Computed values

When the Ru(C2H5)(CO)2* fragmentation step giving Ru(CO)2* + C2H5* on an Ru(10-15) slab is calculated with rev-vdW-DF2, the Ru–C distance in the transition state, breaking bond is 2.65 Å, the ν_imag of the transition state (magnitude, slab frozen) is 49 cm-1, the total net Bader charge of the adsorbed species in the TS geometry is -0.57 e and the ZPE difference between transition state and initial state is 0.01 eV.